SnAsSe3 (P63mc) was studied in r²SCAN+D3(BJ), where its density of states within about 0.2 eV of the Fermi level equals 0.501 states/eV per atom.